First-principles data

F$_6$K$_2$Rh (P$\bar{3}$m1) | DFT-r2SCAN | E above hull 0.0 meV/atom | cohesive energy 3.84 eV per atom | mass per unit volume 3.76 g/cm^3
WMo3 (Immm) | DFT-r2SCAN | enthalpy of formation 0.00 eV per atom
AsBaBiPt$_2$ (P2$_1$/m) | DFT-r2SCAN | Ba 5p electron count per atom (filled states) 6.0 | DOS-weighted average of E − E$_F$ over occupied Ba 5p states -13.66 eV | Pt 5d electron count per atom (filled states) 9.1 | DOS-weighted average of E − E$_F$ over occupied Pt 5d states -3.25 eV | Bi 6s electron count per atom (filled states) 1.9 | DOS-weighted average of E − E$_F$ over occupied Bi 6s states -11.12 eV
HoPS$_4$ (I4$_1$/acd) | DFT-r2SCAN (remark: 4f levels left out) | pressure derivative of the band gap 27.0 meV/GPa | theoretical dE_g/d ln V -1.24 eV | theoretical change in the smallest direct energy gap per unit volumetric strain -1.38 eV | hydrostatic bulk modulus 45.8 GPa
CdIInO$_6$ (P$\bar{3}$1c) | DFT-r2SCAN | cell volume per atom 13.0 Å³ per atom
Ag2PbZrCl8 (P-1) | r²SCAN+rVV10 | Cl 3p electron count per atom (filled states) 5.4 | centre of gravity of the occupied Cl 3p states with respect to the top of the valence band -2.89 eV
Ru$_2$TaZn (P4/mmm) | DFT-r2SCAN | bulk modulus B 240 GPa
AsCoP (P2$_1$/c) | DFT-r2SCAN | C44 115 GPa | C55 97.7 GPa | C66 141 GPa | C15 20.3 GPa | C25 -12.5 GPa | C35 -50.5 GPa
MnSiTa (Pnma) | DFT-r2SCAN (remark: metallic, and in good metals electrons carry most of the heat) | B/G ratio 1.60 | longitudinal sound velocity 6.05 km s⁻¹ | v$_t$ 3.53 km s⁻¹ | Debye-averaged speed of sound 3.92 km s⁻¹ | Debye temperature θ$_D$ 485 K | κ$_{min}$ 1.3 W m-1 K-1
C$_{17}$H$_9$ClN$_2$O$_2$ (P$\bar{1}$) | r²SCAN+rVV10 | enthalpy of formation -0.10 eV per atom
CGeSbY$_4$ (Cmcm) | DFT-r2SCAN | DOS-weighted average of E − E$_F$ over occupied C 2p states -2.74 eV | Sb 5s electron count per atom (filled states) 1.5 | DOS-weighted average of E − E$_F$ over occupied Sb 5s states -10.16 eV | Sb 5p electron count per atom (filled states) 3.9 | DOS-weighted average of E − E$_F$ over occupied Sb 5p states -3.40 eV
C8H20Br4N2Pb (P21/c) | r²SCAN+rVV10 | cell volume per atom 11.3 Å³ per atom
CaFeNiP$_2$ (I$\bar{4}$m2) | DFT-r2SCAN | EFG tensor eigenvalue V$_{zz}$ for Ca -0.73 ×10²¹ V/m² | asymmetry parameter of the electric field gradient at Ca 0.04 | abs(C$_Q$) for Ca 0.721 MHz | highest ν$_{NQR}$(Ca) 0.154 MHz | EFG tensor eigenvalue V$_{zz}$ for Fe 2.87 ×10²¹ V/m² | asymmetry parameter of the electric field gradient at Fe 0.17
C$_6$H$_6$N$_2$O (P2$_1$/c) | r²SCAN+rVV10 | average QTAIM charge of C 0.43 e | average QTAIM charge of H 0.22 e | average QTAIM charge of O -1.27 e | average QTAIM charge of N -1.32 e
Ba$_2$FeO$_6$Te (I4/mmm) | r²SCAN+U | m$_e$* (∥ ab) 0.33 m_0 | electron effective mass m$_e$* along the c direction 0.38 m_0
As$_4$Cl$_3$Nd$_5$O$_{12}$ (P2/c) | DFT-r2SCAN (remark: 4f levels left out) | pressure derivative of the band gap 33.7 meV/GPa | theoretical dE_g/d ln V -2.33 eV | hydrostatic bulk modulus 69.2 GPa
Cu$_2$K$_2$O$_6$Te (C2/m) | r²SCAN+U | E above hull 0.0 meV/atom | mass per unit volume 4.55 g/cm^3 | formation energy E$_f$ calculated with spin–orbit coupling (SOC) -1.337 eV per atom
Rh$_2$Te$_6$V (C2/m) | r²SCAN+rVV10 | enthalpy of formation -0.41 eV per atom
MoRhTi$_2$ (P4/mmm) | DFT-r2SCAN | interband contribution to ε$_2$ at 0.5 eV 73 | interband contribution to ε$_2$ at 0.75 eV 48 | interband contribution to ε$_2$ at 1 eV 43 | interband contribution to ε$_2$ at 1.25 eV 41 | interband contribution to ε$_2$ at 1.5 eV 33 | interband contribution to ε$_2$ at 2 eV 36
AlMgNi (Imma) | DFT-r2SCAN | plasma frequency ω$_p$ 4.84 eV | rms Fermi velocity ⟨v_F²⟩^(1/2) 6.54 ×10⁵ m/s | product of electrical resistivity ρ and carrier mean free path λ 14.8 ×10⁻¹⁶ Ω m² | ω$_p$,min 3.76 eV | largest principal plasma frequency 6.08 eV | electrical resistivity times electron mean free path (ρ·λ) for transport along the best axis 9.85 ×10⁻¹⁶ Ω m²
Nb$_5$Ta$_2$W (I4/mmm) | DFT-r2SCAN | ratio of absorption cross-section to particle volume for a small sphere suspended in water at wavelengths of 400 to 700 nm 13 μm²/μm³ | ratio of absorption cross-section to particle volume for a small sphere suspended in water at wavelengths of 700 to 1350 nm 5.1 μm²/μm³
OsC4O4Cl2 (P42/mnm) | r²SCAN+rVV10 | E above hull 148 meV/atom | cohesive energy 5.64 eV per atom | mass per unit volume 3.29 g/cm^3 | formation energy E$_f$ calculated with spin–orbit coupling (SOC) -0.777 eV per atom
tetragonal FLaO (P4/nmm) | DFT-r2SCAN | effective mass of holes in the a–b plane 1.8 m_0 | c-axis hole mass m$_h$,c 15 m_0
CuC$_2$NH$_2$Br (P$\bar{1}$) | DFT-HSE06 | theoretical minimum direct band gap 2.40 eV | theoretical band gap including spin-orbit coupling 2.07 eV
InZn (P2$_1$/m) | DFT-r2SCAN | real relative permittivity (n² − k²) at 633 nm -35 | ε″(633 nm) 35
I$_2$Sr (Pbca) | r²SCAN with spin–orbit coupling | valence-band spin-splitting energy 0.00 meV | valence-band spin-splitting constant 0.00 eV Å | conduction-band spin splitting 0.00 meV | CB spin-splitting coefficient α 0.00 eV Å
Ni$_3$Sc$_2$Si$_5$ (Ibam) | DFT-r2SCAN | interband contribution to ε$_2$ at 0.5 eV 52 | interband contribution to ε$_2$ at 0.75 eV 48 | interband contribution to ε$_2$ at 1 eV 37 | interband contribution to ε$_2$ at 1.25 eV 28 | interband contribution to ε$_2$ at 1.5 eV 24 | interband contribution to ε$_2$ at 2 eV 19
HgMnO$_6$Te (P312) | r²SCAN+U | magnetic ordering (Curie) temperature 7.5 K | magnetic ordering temperature in the mean-field approximation 10 K | Curie–Weiss temperature 10 K | magnon bandwidth W 2.9 meV | spin wave stiffness D 7.3 meV Å² | magnetic exchange stiffness (A$_{ex}$) 0.08 pJ/m
SmPdSi (Pnma) | DFT-r2SCAN | cell volume per atom 19.6 Å³ per atom
In$_5$MgPd$_6$ (Cmmm) | DFT-r2SCAN | interband contribution to ε$_2$ at 0.5 eV 32 | interband contribution to ε$_2$ at 0.75 eV 7.8 | interband contribution to ε$_2$ at 1 eV 3.2 | interband contribution to ε$_2$ at 1.25 eV 1.8 | interband contribution to ε$_2$ at 1.5 eV 1.3 | interband contribution to ε$_2$ at 2 eV 3.0
BaCa2MoO6 (R-3) | DFT-r2SCAN | B/G ratio 1.98 | longitudinal sound velocity 5.85 km s⁻¹ | v$_t$ 3.22 km s⁻¹ | Debye-averaged speed of sound 3.58 km s⁻¹ | Debye temperature θ$_D$ 419 K | κ$_{min}$ 1.1 W m-1 K-1
Mg7Sn (P-6m2) | DFT-r2SCAN | plasma frequency ω$_p$ 5.78 eV | rms Fermi velocity ⟨v_F²⟩^(1/2) 8.46 ×10⁵ m/s | product of electrical resistivity ρ and carrier mean free path λ 13.2 ×10⁻¹⁶ Ω m² | ω$_p$,min 5.66 eV | largest principal plasma frequency 6.01 eV | electrical resistivity times electron mean free path (ρ·λ) for transport along the best axis 12.4 ×10⁻¹⁶ Ω m²